compound & space group & functional & remark & result & lab value \\
\hline
cubic BaF$_{2}$ (111)/monoclinic PbTi$_{3}$O$_{7}$ (100) interface, coincidence cell 2 & - & r2SCAN+rVV10 with HSE06 band edges & - & E$_{v}$(BaF$_{2}$) - E$_{v}$(PbTi$_{3}$O$_{7}$) -3.05 eV; E$_{c}$(BaF$_{2}$) - E$_{c}$(PbTi$_{3}$O$_{7}$) 2.49 eV & - \\
tetragonal Bi$_{2}$O$_{2}$Se (101) on top of cubic Si (111) & - & r2SCAN+rVV10 & - & shortest interfacial contact distance 1.66 Å & - \\
junction between In$_{x}$Ga$_{1-x}$As (x = 0.3125) and In$_{x}$Al$_{1-x}$As (x = 0.3125) on In$_{0.25}$Al$_{0.75}$As(001) & - & HSE06+SOC & - & E$_{c}$(In$_{0.3125}$Al$_{0.6875}$As) - E$_{c}$(In$_{0.3125}$Ga$_{0.6875}$As) 0.749 eV; E$_{v}$(In$_{0.3125}$Ga$_{0.6875}$As) - E$_{v}$(In$_{0.3125}$Al$_{0.6875}$As) 0.346 eV; theoretical bandgap of In$_{0.3125}$Ga$_{0.6875}$As 0.801 eV; theoretical bandgap of In$_{0.3125}$Al$_{0.6875}$As 1.90 eV & - \\
Y3Au on amorphous Al2O3 & - & DFT (r2SCAN) & a learned potential made the glass & electrode work function (WF) after interface cleavage 2.91 eV & - \\
junction between GaN and AlN on Al$_{0.625}$Ga$_{0.375}$N(0001) & - & HSE06+SOC & this method failed a lab check: barrier for holes & E$_{v}$(GaN) - E$_{v}$(AlN) 0.732 eV & the interface of GaN with AlN: valence band offset 0.8 eV (in size, along [0001]) \\
rock-salt NaI (100) on top of cubic SnF$_{3}$ (100) & - & r2SCAN+rVV10 & - & separation work 0.342 J m⁻²; shortest interfacial contact distance 2.26 Å; interface dipole (ID) -0.0685 eV & - \\
cubic GaAs (110)/spinel ZnAl$_{2}$S$_{4}$ (110) interface & - & r2SCAN+rVV10 with HSE06 band edges & - & E$_{v}$(GaAs) - E$_{v}$(ZnAl$_{2}$S$_{4}$) 1.82 eV; E$_{c}$(GaAs) - E$_{c}$(ZnAl$_{2}$S$_{4}$) -0.289 eV & - \\
scheelite-type ZrGeO$_{4}$ (112)/cubic HfO$_{2}$ (111) interface & - & r2SCAN+rVV10 with HSE06 band edges & - & E$_{v}$(ZrGeO$_{4}$) - E$_{v}$(HfO$_{2}$) -0.568 eV; E$_{c}$(ZrGeO$_{4}$) - E$_{c}$(HfO$_{2}$) -0.178 eV & - \\
Hf$_{5}$CuAl$_{3}$ & P6$_{3}$/mcm, hexagonal & DFT (r2SCAN) & - & formation energy per atom -0.30 eV per atom & - \\
Re (0001) in contact with MoN (10$\bar{1}$1) & - & r2SCAN+rVV10 & - & ideal work of separation (W$_{sep}$) 4.74 J m⁻²; min(W$_{sep}$, 2γ_metal) 4.74 J m⁻²; contact angle 61.4 deg; interfacial spacing d 2.00 Å & - \\
Ir on top of amorphous Al$_{2}$O$_{3}$ & - & r2SCAN with HSE06 band edges & a learned potential made the glass; doubtful & p-type SBH 3.51 eV & - \\
orthorhombic GeSe (001)/cubic HfPdSn (110) interface & - & r2SCAN+rVV10 with HSE06 band edges & - & E$_{v}$(GeSe) - E$_{v}$(HfPdSn) -0.153 eV; E$_{c}$(GeSe) - E$_{c}$(HfPdSn) 0.598 eV & - \\
film of tetragonal MoSi$_{2}$ (001) on rhombohedral GaF$_{3}$ (11$\bar{2}$0), coincidence cell 2 & - & r2SCAN+rVV10 with HSE06 band edges & this method failed a lab check: a barrier's change between two metals on one substrate & n-type SBH 1.38 eV; p-type SBH 6.38 eV & - \\
fcc Co (100) on top of tetragonal SnF$_{4}$ (001) & - & r2SCAN+rVV10 & this method failed a lab check: work of separation & separation work 0.717 J m⁻² & - \\
Ta3MoNi2B4 & Pmm2 & DFT (r2SCAN) & - & bulk modulus 296 GPa & - \\
Hf on CdSe(000-1) & - & r2SCAN with HSE06 band edges & this method failed a lab check: a barrier's change between two contacts on one III–V crystal; this method failed a lab check: a barrier's change between two nitrides or other such compounds on Si or Ge & n-type SBH 0.330 eV; p-type SBH 1.08 eV & - \\
orthorhombic Ag$_{3}$PSe$_{4}$ (010) on top of orthorhombic BaZnOS (011) & - & r2SCAN+rVV10 & - & separation work 0.622 J m⁻²; shortest interfacial contact distance 2.37 Å; interface dipole (ID) 1.25 eV & - \\
tetragonal ZrH$_{2}$ (101) on top of hexagonal BN (0001) & - & r2SCAN+rVV10 & this method failed a lab check: work of separation & separation work 0.371 J m⁻² & - \\
MoSSe monolayer (Se side down) on a Mg (0001) electrode & - & r2SCAN+rVV10 with HSE06 band edges & this method failed a lab check: a barrier's change between two contacts, against spectra & n-type SBH 0.560 eV; p-type SBH 1.39 eV & - \\
Fm-3m BaF2(110) on Fd-3m C(110), fit 3 & - & r2SCAN+rVV10 & - & shortest interfacial contact distance 3.11 Å & - \\
junction between La$_{x}$Bi$_{1-x}$ScO$_{3}$ (x = 0.5) and PbTiO$_{3}$ on GdScO$_{3}$(001) & - & a dielectric-dependent hybrid+SOC & this method failed a lab check: barrier for electrons & E$_{c}$(PbTiO$_{3}$) - E$_{c}$(La$_{0.5}$Bi$_{0.5}$ScO$_{3}$) -1.16 eV & - \\
Hf3InC2 & P63/mmc & DFT (r2SCAN) & - & theoretical band gap 0.00 eV & - \\
ScZrVOs$_{3}$ & P4mm, tetragonal & DFT (r2SCAN) & - & net magnetization 0.00 μ_B/atom & - \\
C2/m CuAl(10-1) on Fm-3m CaS(100), fit 2 & - & r2SCAN+rVV10 with HSE06 band edges & this method failed a lab check: a barrier's change between two metals on one substrate & n-type SBH 0.738 eV; p-type SBH 2.66 eV & - \\
film of B2 TiRe (110) on rock-salt MgO (100) & - & r2SCAN+rVV10 with HSE06 band edges & this method failed a lab check: a barrier's change between two metals on one substrate & n-type SBH 3.04 eV; p-type SBH 3.65 eV & - \\
cubic KBr (100) on top of monoclinic HfO$_{2}$ (11$\bar{1}$) & - & r2SCAN+rVV10 & - & separation work 0.431 J m⁻²; shortest interfacial contact distance 2.60 Å; interface dipole (ID) -0.800 eV & - \\
film of hexagonal Nb$_{2}$AlC (0001) on hexagonal GaN (10$\bar{1}$0) & - & r2SCAN+rVV10 with HSE06 band edges & this method failed a lab check: a barrier's change between two metals on one substrate & n-type SBH 1.08 eV; p-type SBH 2.12 eV & - \\
P-3m1 MgI2(0001) on P-6m2 InSe(0001) & - & r2SCAN+rVV10 with HSE06 band edges & - & E$_{v}$(MgI$_{2}$) - E$_{v}$(InSe) -1.05 eV; E$_{c}$(MgI$_{2}$) - E$_{c}$(InSe) 1.99 eV & - \\
orthorhombic MoO$_{3}$ (100)/cubic LaAlO$_{3}$ (110) interface & - & r2SCAN+rVV10 with HSE06 band edges & - & E$_{v}$(MoO$_{3}$) - E$_{v}$(LaAlO$_{3}$) -1.74 eV; E$_{c}$(MoO$_{3}$) - E$_{c}$(LaAlO$_{3}$) -3.41 eV & - \\
ZrAl$_{3}$ & P6$_{3}$/mmc, hexagonal & DFT (r2SCAN) & - & mass density 4.16 g/cm3; E$_{hull}$ (compound itself excluded from the hull) 91 meV per atom; E$_{coh}$ per atom 4.55 eV per atom; density of states at the Fermi level 0.31 per eV per atom & ZrAl3 (tetragonal, I4/mmm): density 4.1 g/cm³ \\
Er$_{2}$RuIr (111) surface & P4/mmm, tetragonal & DFT (r2SCAN) & - & work function 3.66 eV & - \\
Hf$_{5}$ZrTi$_{3}$ & P6$_{3}$/mcm, hexagonal & DFT (r2SCAN) & - & mean atomic volume 20.8 Å³/atom & - \\